Calculated properties

Formula & Case & Method & Remark & Result \\
\hline
a regular Si-Si bond with added O near the interface of Si4O5N2 on Si(001) & 0.1 Å into the amorphous Si4O5N2 from interface 2 & r²SCAN & one site in one model; a lower state of another sort isn't counted; the defect moves or rebonds away from this site; not checked against measurements & energy required to remove the O atom to a free neutral atom at fixed defect charge 0 6.33 eV; binding energy relative to an isolated O atom with the Fermi level at the Si valence band maximum (positive = bound) 6.33 eV; E$_{bind}$ (isolated O atom reference, E$_F$ = E$_V$ + E$_g$/2 of Si, > 0 if bound) 6.33 eV; O detachment energy to a free atom (electron chemical potential at the Si conduction band bottom, positive if bound) 6.33 eV \\
N vacancy with extra O near the Si$_3$N$_4$/SiO$_2$ interface & 0.7 Å deep in a-Si$_3$N$_4$, measured from interface 1 & r²SCAN & one site in one model; not checked against measurements & energy required to remove the O atom to a free neutral atom at fixed defect charge 0 8.13 eV; energy required to remove the O atom to a free neutral atom at fixed defect charge -1 7.77 eV; energy required to remove the O atom to a free atom, with the Fermi level at the CBM of amorphous Si$_3$N$_4$ 7.77 eV \\
C dangling bond (backed by three C, a C on a Si site of the top layer) with added O near the interface of SiO2 on the polar faces of 4H-SiC (model 4) & interface 1 (SiO$_2$ on the silicon face, (0001), of 4H-SiC), 1.1 Å into the 4H-SiC & HSE & one site in one model; the site was built around H, so may be tight; a lower structure may be missing; the defect moves or rebonds away from this site; its depth differs with its charge; not checked against measurements & energy required to remove the O atom to a free neutral atom at fixed defect charge -1 5.91 eV; binding energy relative to an isolated O atom with the Fermi level at the conduction band minimum of 4H-SiC (positive = bound) 5.69 eV \\